Within r2SCAN, MgTi in Cmme is found to have an avg. Bader charge (Mg) of 0.78 e.

Ba4CaMg3 in Pmmm was studied in r2SCAN, where its avg. Bader charge (Ba) equals 0.83 e, its avg. Bader charge (Ca) equals 0.11 e and its avg. Bader charge (Mg) equals -1.15 e.

Sc2PdZn16 in R3m was studied in r2SCAN, where its avg. Bader charge (Sc) equals 1.54 e, its avg. Bader charge (Pd) equals -0.75 e and its avg. Bader charge (Zn) equals -0.15 e.

Within r2SCAN+U, AcCuPuO6 in C2 is found to have an avg. Bader charge (Cu) of 1.23 e, an avg. Bader charge (Ac) of 2.41 e, an avg. Bader charge (Pu) of 2.74 e and an avg. Bader charge (O) of -1.06 e.